formula, space group, system, expt., functional, remark, work function [eV]
PbGeCTe, R3m, "sheet, 3-layer-thick film", -, LDA, doubtful, 3.50
Hf2CN(010) surface, Pmmn, 9.2 Å thick, -, r2SCAN, -, 2.62
MoReS4, Pm, "sheet, 4 layers", -, r2SCAN+D3(BJ)-ATM, -, 4.55
MoGeSi(110) surface, I4mm, 11.6 Å thick, -, r2SCAN, -, 4.13
SrNi2Ge2(100) surface, I4/mmm, 6.2 Å thick, -, PBEsol, -, 3.65
ordered CoGe0.5Si0.5(001) surface, P2_1, 9.0 Å thick, -, AM05, -, 4.34
MnPTe3, -, sheet, -, PBE, -, 4.47
FeB-type TiSi, Pnma, "(001) surface, 5.0 Å film", -, PBE, -, 4.30
ZrPt2Se3Te3, -, "Sb_Se (next to 2 Pt and 1 Zr) in a sheet, 16.7% Sb doping", -, PBEsol, doubtful, 4.67
hcp hafnium(0001) surface, -, 17.7 Å thick, "Hf (hcp, P63/mmc): work function 3.9 eV (photoemission)", PBE, -, 4.34
GaAlPSb(11-20) surface, R3m, 6.2 Å thick, -, PBEsol, -, 5.03
Fe4Ni, -, "(001) film, roughly 7 Å in thickness, outermost Fe sites occupied by W", -, PBE, -, 4.87
IrPtSi2(001) surface, P2_1/m, 12.2 Å thick, -, PBE, -, 4.63
nickel monosilicide (NiSi), Pmmn, "(100) face, 10.4 Å thick", NiSi (Pnma): work function 4.84 eV, PBE, -, 4.66
PdTaNbS6, Cm, "sheet, layer count 1", -, LDA, -, 5.81
lautite (CuAsS), -, "(010) face, 7.5 Å thick", -, PBE, -, 4.96
ThPb(11-20) surface, R-3m, 7.0 Å thick, -, r2SCAN, -, 3.17
Re3N(11-20) surface, P-6m2, 5.6 Å thick, -, PBEsol, -, 4.70
GaVC2, P3m1, "(11-20) surface, 8.4 Å film", -, PBEsol, -, 4.18
Y2Sc2Si3, P-6m2, "(11-20) surface, 7.1 Å film", -, PBEsol, -, 3.82
MnP-type platinum monogermanide(001) surface, Pnma, 6.1 Å thick, -, optB88-vdW, -, 4.80
orthorhombic NiGe, Pnma, "(001) surface, 11.5 Å film", -, LDA, -, 4.49
BaCu2Ga, R-3m, "(11-20) surface, 6.5 Å film", -, PBE, -, 2.99
HfS3, -, "As substituting for S (4-fold site) in a sheet, 8.33% As", -, HSE06, -, 5.84
HfTa2C3, Cmcm, "(001) surface, 9.0 Å film", -, PBEsol, -, 3.51
chromium(II) fluoride (CrF2), P2_1/c, "(001) face, 9.4 Å thick", -, PBEsol, -, 4.44
ordered W0.5Mo0.5Si2(010) surface, Cmmm, 11.7 Å thick, -, r2SCAN, -, 4.56
B2 TiCo, Pm-3m, "(110) surface, 6.3 Å film", -, PBE, -, 4.14
EuGe2-type calcium disilicide(11-20) surface, -, 9.7 Å thick, -, PBEsol, -, 3.99
TiOBr, Pmmn, "sheet, 2 layers", -, LDA, -, 5.08
WPt, Pmma, "(001) surface, 10.0 Å film", -, rev-vdW-DF2, -, 5.42
Ta2TiC3(001) surface, I4/mmm, 13.2 Å thick, -, PBEsol, -, 3.66